Computed values

hexagonal CaCu2Si (space group P63/mmc, hexagonal) / PET-OMAD-S (machine-learned potential) / elastic modulus C44: 20.81 GPa / Poisson's ratio (Voigt–Reuss–Hill average): 0.239 / longitudinal acoustic velocity (polycrystalline average): 5.106 km/s / aggregate shear-wave velocity VS: 2.989 km/s / Debye temperature ΘD from the average sound velocity: 380.5 K
orthorhombic Ti4In5AgAl6 (space group Fmmm, orthorhombic) / MACE-MPA-0 (machine-learned potential) / aggregate shear-wave velocity VS: 2.749 km/s / Debye temperature ΘD from the average sound velocity: 348.6 K
rhombohedral ordered Na0.8Li0.2I (space group R-3m, rhombohedral), neutral iodine vacancy defect (site 1 of 3), 30-atom simulation cell / DD-r2SCANH / computed max. energy gap near EF: 3.226 eV / computed energy separation between the highest filled and lowest empty states: 1.392 eV / total spin magnetic moment of the cell: 1 Bohr magnetons / largest on-site spin moment: 0.024 Bohr magnetons
W2Pt4Ni3 (space group C2/m), (100) surface, 8.1 Å film / HSE06 / density of states within about 0.2 eV of the Fermi energy: 0.443 states/eV per atom
cubic CsKLiAlH6 (space group F-43m, cubic) / SevenNet-0+D3(BJ) (machine-learned potential) / G_VRH: 15.35 GPa / Young's modulus (Voigt–Reuss–Hill average): 37.09 GPa / largest normal-mode wavenumber at the simulation cell's Brillouin-zone center: 1555 cm^-1 / Poisson's ratio (Voigt–Reuss–Hill average): 0.208 / longitudinal acoustic velocity (polycrystalline average): 3.859 km/s / aggregate shear-wave velocity VS: 2.344 km/s
monoclinic YScHf2P4 (space group P2/m, monoclinic), phosphorus-site arsenic (next to 3 Hf, 1 Sc and 2 Y), substitution level 1/16 / TM / density of states within about 0.4 eV of the Fermi energy: 0.334 states/eV per atom
hexagonal Zr2PdAl3 (space group P63/mmc, hexagonal) / PBEsol / bulk modulus: 133 GPa
B2 CoGa, cobalt-site beryllium, substitution level 1/16 / PBEsol / lattice parameter a: 2.842 Å / average distance from the dopant site to its 8 nearest neighbors: 2.471 Å / per-atom volume change ΔV/V0: 0.197 %